First-principles data

r2SCAN run on NaLiZn4Ta4F30 [P2/c] finished: density = 4.70 g/cm³, energy above competing phases = 34 meV/atom, cohesive energy = 4.86 eV/atom